{"compound": "Pd (111) on top of WS2 (0001)", "method": "r2SCAN+rVV10", "shortest distance across [Å]": 2.41, "interface dipole [eV]": 0.457}
{"compound": "Pd6As", "space_group": "P4/mmm", "method": "r²SCAN", "volume [Å³ per atom]": 15.6}
{"compound": "R-3m SmSI(0001) on P21 Te2O5(100)", "method": "r2SCAN+rVV10 with HSE06 band edges", "remark": "4f levels left out", "valence offset (film less substrate) [eV]": 1.79, "conduction offset (film less substrate) [eV]": 1.63}
{"compound": "Ba3As2O8 (01-15) on top of CuInSe2 (103)", "method": "r2SCAN+rVV10", "work of separation [J/m²]": 0.889, "shortest distance across [Å]": 2.21, "interface dipole [eV]": -1.64}